Simulation summary

According to optB88-vdW//r2SCAN+rVV10, (1,3-cyclohexadiene)(p-cymene)ruthenium adsorbed on a full inhibitor layer of bis(dimethylamino)dimethylsilane (bound by SiMe2(NMe2)2 → SiC4H12N* + C2H6N*; 1.1 per nm²) on clean TiN(100) (1.78 nm² cell) (remark: not checked against measurements) has an adsorption energy for molecular (undissociated) adsorption, negative if favorable of -1.02 eV.
At the transition-state theory on r2SCAN+rVV10 level, the reaction [C7H8N]* + Ru(EtCp)2 → EtCp* + [C7H8N]Ru(EtCp) (Ru(EtCp)2 = bis(ethylcyclopentadienyl)ruthenium) at a full inhibitor layer of p-toluidine (bound by toluidine → C7H8N* + ½ H2; 4.0 per nm²) on bare Cu(111) (1.48 nm² cell, gas at 10 Pa) (remark: not checked against measurements; a higher saddle may lie on the way; a surface atom is drawn up, over an unknown barrier; an inhibitor lifts off the surface, over an unknown barrier; from a constrained structure, not a true saddle; the products lie above the transition state; with estimated vibrations) shows a lg(A/s⁻¹) for the forward reaction of the adsorbed reactant, T = 250 °C of 13.9 and a log k (base 10, k in s⁻¹) for the surface reaction from the adsorbed state at 250 °C of -26.7.
According to HSE06-D3(BJ)//r2SCAN+rVV10, the reaction Si-H* + Ge2H6 → Si-GeH2(GeH3)* + H2 on Si(110), with one H on each top Si atom (1.25 nm² cell) (remark: not checked against measurements) has a reaction energy from the separated reactants to the adsorbed products of -0.52 eV, a reaction energy from the separated reactants to the separated products of -0.46 eV and a desorption energy E_des of the gas-phase product of 0.06 eV.
According to transition-state theory on rev-vdW-DF2//r2SCAN+rVV10, the reaction O-[C3H9Si]* + Ru(EtCp)2 → O-Ru(EtCp)* + [C3H9Si]EtCp (Ru(EtCp)2 = bis(ethylcyclopentadienyl)ruthenium) at a full inhibitor layer of (dimethylamino)trimethylsilane (bound by SiMe3(NMe2) + H* → SiC3H9* + C2H7N; 2.8 per nm²), less one molecule per cell, on (0001) facet of wurtzite-type ZnO bearing 5.6 bridging hydroxyl (OH) groups per square nanometer (1.44 nm² cell, gas at 10 Pa) (remark: not checked against measurements; from a constrained structure, not a true saddle; the polar slab has an unscreened field; with estimated vibrations) has a log k (base 10, k in s⁻¹) for the surface reaction from the adsorbed state at 250 °C of -33.4.
According to rev-vdW-DF2//r2SCAN+rVV10, the reaction BuSH → SBu* + H* (by S-H scission; BuSH = butanethiol) on clean NiAl(110) (0.92 nm² cell) (remark: not checked against measurements) has an energy of the adsorbed products relative to the separated reactants, with surface annealing of -1.62 eV.
At the transition-state theory on rev-vdW-DF2//r2SCAN+rVV10 level, the reaction [C4H10N]* + HfCl4 → Cl* + [C4H10N]HfCl3 at a full inhibitor layer of butylamine (bound by BuNH2 + OH* → C4H10N* + H2O; 4.2 per nm²) on a-HfO2 with an OH site density of 6.7 sites/nm² (1.19 nm² cell, gas at 10 Pa) (remark: not checked against measurements; one patch of a glass that a learned potential made; with estimated vibrations) shows a log₁₀ of the net reaction rate per surface site (s⁻¹) at 150 °C, side reactions ignored of -4.2, a log₁₀ of the net reaction rate per surface site (s⁻¹) at 250 °C, side reactions ignored of -3.6 and a log₁₀ of the net reaction rate per surface site (s⁻¹) at 350 °C, side reactions ignored of -3.2.
At the HSE06-D3(BJ)//r2SCAN+rVV10 level, the reaction MoCl5 → MoCl4* + Cl* on F-terminated amorphous Al2O3 (7.2 F nm⁻²) (1.11 nm² cell) (remark: r2SCAN+rVV10 missed its lab check on barriers; one patch of a glass that a learned potential made; the saddle may be that of another motion; the slab has a lower form) shows an E_TS relative to the separated reactants of -0.48 eV.
According to rev-vdW-DF2//r2SCAN+rVV10, the reaction [C8H20NSi]* + Hf(NMe2)4 → NMe2* + [C8H20NSi]Hf(NMe2)3* (Hf(NMe2)4 = tetrakis(dimethylamido)hafnium) at a full inhibitor layer of (tert-butyl)(dimethylamino)dimethylsilane (bound by SiMe2(tBu)(NMe2) → SiC8H20N* + ½ H2; 2.0 per nm²) on clean W(110) surface (1.48 nm² cell) (remark: not checked against measurements; from a constrained structure, not a true saddle) has an E_TS relative to the separated reactants of 3.62 eV and a surface reaction barrier starting from the adsorbed state of 4.25 eV.
According to transition-state theory on optB88-vdW//r2SCAN+rVV10, the reaction [C4H6O2]H* + RuO4 → [C4H6O2]ORuO2(OH)* at a full inhibitor layer of butanoic acid (bound by nPrCOOH → C4H7O2* + ½ H2; 6.3 per nm²) on bare Ru(0001) (1.57 nm² cell, gas at 10 Pa) (remark: not checked against measurements; an unconfirmed saddle; with estimated vibrations) has a log10(k_−1/s⁻¹) for the reverse step at 250 °C of -6.3 and a log10 of the reactive sticking coefficient at 250 °C of -10.3.
At the ωB97M-V//r2SCAN+rVV10 level, (cyclopentadienyl)tris(dimethylamido)hafnium adsorbed on a full inhibitor layer of (dimethylamino)dimethyl(octyl)silane (bound by SiMe2(nOct)(NMe2) + H* → SiC10H23* + C2H7N; 2.8 per nm²), less one molecule per cell, on amorphous SiO2 with 4.1 OH per nm² (1.45 nm² cell) (remark: not checked against measurements; a better pose may have been missed; one patch of a glass that a learned potential made; the reference layer relaxed to a lower form; the slab has a lower form) shows an adsorption energy for molecular (undissociated) adsorption, negative if favorable of -0.99 eV.
According to transition-state theory on HSE06-D3(BJ)//r2SCAN+rVV10, the reaction Ru(tmm)(CO)3 → Ru(tmm)(CO)2* + CO (Ru(tmm)(CO)3 = tricarbonyl(trimethylenemethane)ruthenium) at a full inhibitor layer of aniline (bound by aniline + OH* → C6H6N* + H2O; 4.3 per nm²), less one molecule per cell, on a-InGaZnO4 with an OH site density of 6.9 sites/nm² (1.16 nm² cell, gas at 10 Pa) (remark: not checked against measurements; a higher saddle may lie on the way; one patch of a glass that a learned potential made; the slab has a lower form; with estimated vibrations) has a log₁₀ of the net reaction rate per surface site (s⁻¹) at 150 °C, side reactions ignored of -31.8, a log₁₀ of the net reaction rate per surface site (s⁻¹) at 250 °C, side reactions ignored of -25.8 and a log₁₀ of the net reaction rate per surface site (s⁻¹) at 350 °C, side reactions ignored of -21.8.
According to r2SCAN+rVV10, the reaction O-H* + Ru(tmm)(CO)3 → O-Ru(CO)3(tmm·H)* (Ru(tmm)(CO)3 = tricarbonyl(trimethylenemethane)ruthenium) at a full inhibitor layer of acetylacetone (enol) (bound by Hacac + OH* → C5H7O2* + H2O; 2.5 per nm²) on model Ru native oxide: disordered RuO2 overlayer on Ru(0001), 3.8 OH per nm² (1.57 nm² cell) (remark: one patch of a glass that a learned potential made) has a transition-state H–C distance (reacting atoms) of 1.40 Å, a transition-state Ru–O distance (reacting atoms) of 2.26 Å, a transition-state O–H distance (reacting atoms) of 1.29 Å and a transition-state Ru–C distance (reacting atoms) of 2.46 Å.